compound & space group & system & functional & remark & E_surf [J m-2] \\
\hline
triclinic Rb3K11(Se3)(PO4)4 & P1 & (1-12) surface & r²SCAN & perhaps lowered by a distortion & 0.29 \\
cubic intermetallic Ti2MnCo & Fm-3m & (211) surface & r²SCAN & - & 2.56 \\
orthorhombic barium vanadium sulfide (BaV2S5) & Pmmn & (110) surface & r²SCAN+rVV10 & - & 0.49 \\
hexagonal scandium manganese silicide (ScMnSi) & P-62m & (0001) surface & r²SCAN & - & 1.86 \\
tetragonal intermetallic NbV4CrAu2 & P-4m2 & (101) surface & r²SCAN & - & 2.34 \\
Cs2Ba3Bi4 & Pnma & (001) surface & r²SCAN+rVV10 & - & 0.46 \\
AsTeCl & R3m & (0001) surface & r²SCAN+rVV10 & may be polar & 0.31 \\
cubic Cr3Co2SiC & Fd-3m & (100) surface & GGA-PBEsol & - & 3.25 \\
monoclinic zinc tin antimonide (Zn2SnSb2) & C2/m & (310) surface & r²SCAN+rVV10 & - & 0.58 \\
trigonal intermetallic Nb4Mn6NiBe & P-3m1 & (10-10) surface, NSP calculation & GGA-PBEsol & - & 3.46 \\
BiPaCl8 & Pnma & (111) surface & r²SCAN+rVV10 & - & 0.13 \\
hexagonal intermetallic Li3In3Sn5 & P6_3mc & (10-10) surface & r²SCAN+rVV10 & - & 0.57 \\
monoclinic Cu3AsTe4 & Cm & (201) surface & r²SCAN+rVV10 & - & 0.37 \\
orthorhombic cerium manganese iron boride (CeMnFeB6) & Pbam & (041) surface & r²SCAN & - & 2.01 \\
orthorhombic rubidium copper hafnium sulfide (RbCuHfS3) & Cmcm & (110) surface & r²SCAN & - & 0.54 \\
monoclinic NaBaBO3 & C2/m & (001) surface & r²SCAN & may be polar & 0.92 \\
eta-Nb3Cr3C & - & (111) surface, NSP calculation & r²SCAN & - & 2.80 \\
orthorhombic magnesium titanium chromium germanide (MgTi5Cr6Ge6) & Amm2 & (231) surface & r²SCAN & - & 1.63 \\
orthorhombic chromium cobalt silicide (CrCoSi) & Pnma & (013) surface & r²SCAN & - & 2.53 \\
monoclinic lanthanum chromium oxide (La5Cr5O14) & C2 & (100) surface & r²SCAN+U & - & 1.44 \\
monoclinic manganese cobalt silicide (MnCoSi2) & P2_1 & (012) surface & r²SCAN & - & 1.92 \\
monoclinic Si3B22C4 & Cm & (11-1) surface & r²SCAN & may be polar & 2.59 \\
tetragonal intermetallic Hf2MnCo & P4/mmm & (110) surface & r²SCAN & - & 2.02 \\
hexagonal Ti3W2B4C3 & P-6m2 & (20-23) surface & r²SCAN & - & 2.86 \\
Ti2AlN MAX phase & - & (10-11) surface & r²SCAN & - & 2.11 \\
Na4MgWO6 & P-1 & (11-3) surface & r²SCAN+rVV10 & - & 1.00 \\
tetragonal intermetallic MnFeCo2Al3 & I4mm & (107) surface & r²SCAN & - & 2.16 \\
HfNbMn4 & P63mc & (10-12) surface & GGA-PBEsol & - & 3.21 \\
monoclinic copper magnesium tin sulfide (Cu2MgSnS4) & Pm & (201) surface & r²SCAN+rVV10 & - & 0.59 \\
GeTcO4 & P21/c & (101) surface & r²SCAN & - & 1.48 \\
orthorhombic cobalt boride (Co9B) & Cmcm & (061) surface & r²SCAN & - & 2.70 \\
tetragonal lithium bismuth oxide (Li3BiO4) & P4_2/mnm & (110) surface & r²SCAN & - & 0.60 \\